{"formula": "monoclinic La2SiO5", "xc": "Meep, on r2SCAN with the gap of HSE06", "extinction ratio of the wire-grid polariser at a wavelength of 193 nm [dB]": 1.9, "WGP transmission T (λ = 193 nm) [%]": 86}
{"formula": "ZnCuSrF7", "sg": "P2_1/c", "xc": "r2SCAN+U", "highest magnetic moment on any atom [Bohr magnetons]": 1.21, "μ_0M_s [T]": 0.00, "energy of the lowest non-ferromagnetic order relative to the ferromagnetic state [meV per magnetic atom]": -2}
{"formula": "Cd2Mg2Te3Se", "sg": "C2", "xc": "r2SCAN+rVV10", "highest AO figure of merit for longitudinal acoustic waves [10⁻¹⁵ s³/kg]": 3.88, "maximum n⁷p²/(ρv) for Brillouin scattering [10⁻⁹ m² s/kg]": 28.4, "pressure dependence of the mean index of refraction d⟨n⟩/dP [10⁻³ per GPa]": -0.49, "maximum stress-optic constant C [per TPa]": 37.4}
{"formula": "AgAlSiTe4", "sg": "I-4", "case": "(101) surface", "xc": "r2SCAN+rVV10", "surface energy [J/m^2]": 0.51}
{"formula": "Co2HoGe2", "sg": "I4/mmm", "xc": "r²SCAN", "V/N [Å^3/atom]": 15.6}
{"formula": "Pd7Mo", "sg": "C2/m", "case": "spin-orbit: if heavy", "xc": "isotropic Eliashberg theory in r2SCAN", "Tc (iso. Eliashberg, r2SCAN, incl. any SOC correction) [K]": 0.0}
{"formula": "VIn3O6", "sg": "R-3", "case": "(21-31)-oriented surface", "xc": "r²SCAN", "surface energy [J/m^2]": 1.14}
{"formula": "Bi2OSe2", "sg": "P4/nmm", "xc": "Boltzmann equation in r2SCAN+rVV10", "coherence fraction κC/(κP + κC) at room temperature from r2SCAN BTE calculations [%]": 10.44, "mean phonon Γ/ω at room temperature (r2SCAN BTE) [%]": 5.68, "BTE-calculated mean phonon thermal conductivity κph at room temperature using the r²SCAN functional [W m⁻¹ K⁻¹]": 1.84}
{"formula": "Cr3(PO4)2", "sg": "P21/c", "xc": "r2SCAN+U", "shear elastic modulus [GPa]": 46, "Young's modulus [GPa]": 120}
{"formula": "In4NiMg", "sg": "Cmcm", "case": "(150)-oriented surface, NM calculation", "xc": "r2SCAN+rVV10", "surface energy [J/m^2]": 0.81}
{"formula": "W2C", "sg": "P-31m", "xc": "r²SCAN", "ratio of the two largest principal plasma energies (smaller/larger)": 0.97, "integrated solar absorptance A_sol of an optically flat surface [%]": 39, "daylight transmittance at a film thickness of 10 nm [%]": 22, "Q_LSP (−ε′/ε″) at 633 nm": 0.00, "reflectance R at λ = 633 nm [%]": 52, "reflectance contrast between polarisations at 633 nm [points]": 1}
{"formula": "Y2SiSe", "sg": "I4_1/amd", "xc": "Boltzmann equation in r2SCAN", "coherence fraction κC/(κP + κC) at room temperature from r2SCAN BTE calculations [%]": 1.33, "mean phonon Γ/ω at room temperature (r2SCAN BTE) [%]": 0.47}
{"formula": "Ta2BaKO6", "sg": "P4/mmm", "xc": "r²SCAN", "computed band gap [eV]": 0.00}
{"formula": "Tl2Mn2(SO4)3", "sg": "P213", "xc": "r2SCAN+U", "theoretical density [g/cm^3]": 5.00, "energy relative to competing phases [meV per atom]": -21, "observed": "density 5.006 g/cm³ (langbeinite, X-ray density)"}
{"formula": "Gd4O4Se3", "sg": "Cm", "case": "temperature: 300", "xc": "Boltzmann equation in PET-OMat, on a structure that the potential relaxed and DFT didn't", "remark": "without scattering by spins", "average κL at room temperature (MLIP, BTE) [W m⁻¹ K⁻¹]": 5.50, "maximum directional lattice thermal conductivity κ_lat at room temperature (BTE with MLIP force constants) [W m⁻¹ K⁻¹]": 8.58, "Boltzmann-transport lattice thermal conductivity κl along the poorest-conducting direction at room temperature from a machine-learned force field [W m⁻¹ K⁻¹]": 2.28, "anisotropy factor κ_lat(max)/κ_lat(min) at room temperature from the BTE with MLIP force constants": 3.77, "isotropic average of κl at room temperature in the absence of isotopic disorder (MLFF-based Boltzmann transport calculation) [W m⁻¹ K⁻¹]": 5.62, "aa component of the lattice thermal conductivity tensor at room temperature (phonon Boltzmann equation, ML interatomic potential) [W m⁻¹ K⁻¹]": 5.63}
{"formula": "AuRbS2", "sg": "P4/mbm", "xc": "r2SCAN+rVV10", "net magnetization [Bohr magnetons per atom]": 0.00}
{"formula": "CuPdCa2", "sg": "P2_1/m", "xc": "r²SCAN", "room-temperature resistivity [μΩ cm]": 9.1}
{"formula": "double perovskite TaLa2LiO6", "xc": "r²SCAN", "theoretical density [g/cm^3]": 7.21, "energy relative to competing phases [meV per atom]": 3, "cohesive energy of the solid [eV atom⁻¹]": 6.84}
{"formula": "V4Co3CaO12", "sg": "Im-3", "xc": "r²SCAN", "V/N [Å^3/atom]": 9.8}
{"formula": "Hf2AlSi2", "sg": "Immm", "xc": "HSE06, intrinsic part, bands filled at 300 K", "σSH (HSE06) [ħ/e S/cm]": -658, "unconventional spin Hall conductivity (HSE06, spin polarisation along the spin flow) [ħ/e S/cm]": 450}
{"formula": "Nb4Ra5O15", "sg": "P-3m1", "xc": "r²SCAN", "r2SCAN-BTE κl ∥ a at room temperature [W m⁻¹ K⁻¹]": 1.63, "κL along b at room temperature (r2SCAN, phonon BTE) [W m⁻¹ K⁻¹]": 1.63, "c-axis phonon thermal conductivity κph at room temperature (Boltzmann transport equation, r²SCAN meta-GGA) [W m⁻¹ K⁻¹]": 1.17, "r2SCAN BTE mean free path Λ50 at 50% thermal conductivity accumulation at room temperature [nm]": 8.5, "isotopically pure average lattice thermal conductivity at room temperature (r2SCAN, BTE) [W m⁻¹ K⁻¹]": 1.48, "four-phonon (4ph) share of scattering among the phonons responsible for heat transport at room temperature from the Peierls–Boltzmann equation in r2SCAN [%]": 18.2}
{"formula": "In2Rh3Y", "sg": "P-3m1", "xc": "r²SCAN", "electrical resistivity due to phonon scattering at room temperature in the direction of highest conductivity (r²SCAN plus any spin-orbit coupling correction) [μΩ cm]": 14.35}
{"formula": "tetragonal ZrO2", "xc": "HSE", "computed smallest direct band-gap energy Eg,dir [eV]": 5.80, "observed": "ZrO2 (tetragonal, P42/nmc): smallest direct gap 5.87 eV (film, nanostructure, 5 nm layers in Al2O3 nanolaminate, Al2O3 absorption subtracted, optical transmission and reflection)"}
{"formula": "La5AuTe4", "sg": "I4/m", "xc": "Boltzmann equation in r2SCAN+rVV10", "coherence fraction κC/(κP + κC) at room temperature from r2SCAN BTE calculations [%]": 1.80, "mean phonon Γ/ω at room temperature (r2SCAN BTE) [%]": 0.66}